Computed values

r2SCAN run on LuZnGaO4 (No. 10) finished: cell volume per atom = 11.9 Å³ per atom
r2SCAN run on Pr10Ge6O27 (P1) finished: cell volume per atom = 14.0 Å³ per atom
r2SCAN+rVV10 run on GaVCl3 (No. 161) finished: cell volume per atom = 22.6 Å³ per atom
HSE06 run on Sm2Ge2O7 (No. 227) finished: cell volume per atom = 11.5 Å³ per atom
r2SCAN+rVV10 run on NaBa2BiTe (No. 129) finished: cell volume per atom = 39.4 Å³ per atom
r2SCAN run on Mg4Pd12B (No. 229) finished: cell volume per atom = 14.8 Å³ per atom
r2SCAN run on InTaF6 (No. 206) finished: cell volume per atom = 17.6 Å³ per atom
r2SCAN run on ordered CuInSe1.5S0.5 (No. 5) finished: cell volume per atom = 23.7 Å³ per atom
r2SCAN run on WTc2Si (P4/mmm) finished: cell volume per atom = 14.0 Å³ per atom
revTPSS run on PrSi (No. 141) finished: cell volume per atom = 24.1 Å³ per atom
r2SCAN run on ordered Sr0.5Ca1.5CdO3 (No. 12) finished: cell volume per atom = 14.0 Å³ per atom
r2SCAN+rVV10 run on IrOsSbTeS2 (No. 4), NSP calculation finished: cell volume per atom = 18.4 Å³ per atom
r2SCAN run on AgZn3AlTeS4 (No. 1) finished: cell volume per atom = 21.9 Å³ per atom
r2SCAN run on MgPoF6 (No. 148) finished: cell volume per atom = 14.8 Å³ per atom
r2SCAN run on GaHfN2 (No. 156) finished: cell volume per atom = 12.0 Å³ per atom
r2SCAN run on CuPtS2 (No. 10) finished: cell volume per atom = 17.7 Å³ per atom